Calculated properties

According to GGA-PBEsol, orthorhombic Mo2Ni3Au3 [Pmmn] has a density of states within about 0.4 eV of the Fermi level of 1.098 states/eV per atom.
At the rSCAN level, tetragonal YRu4Si6 [I-42m] shows a density of states within about 0.4 eV of the Fermi level of 0.355 states/eV per atom.
According to r2SCAN meta-GGA, tetragonal diiron silicide (Fe2Si) [P4/mmm] (antiferromagnetic order between adjacent (110) planes) has a density of states within about 0.4 eV of the Fermi level of 0.540 states/eV per atom, a largest spin moment on one atom of 3.025 μB and an energy relative to the ferromagnetic start of 126.6 meV per Fe atom.
According to r2SCAN meta-GGA, CoAuCuSn3 [P-3m1] has a density of states within about 0.4 eV of the Fermi level of 0.485 states/eV per atom.
At the GGA-PBEsol level, monoclinic Ca8Ni3Pb [Pm] shows a density of states within about 0.4 eV of the Fermi level of 0.847 states/eV per atom.
According to HSE06 hybrid DFT, tetragonal Rh3Ni3Ru2Al8 [P4mm] has a density of states within about 0.4 eV of the Fermi level of 0.215 states/eV per atom.
According to r2SCAN+SOC, Lu2AsTe [P3m1] has a density of states within about 0.4 eV of the Fermi level of 0.374 states/eV per atom.
According to r2SCAN+SOC, Ag2ZnAlTe4 [Aem2] has a density of states within about 0.4 eV of the Fermi level of 0.405 states/eV per atom.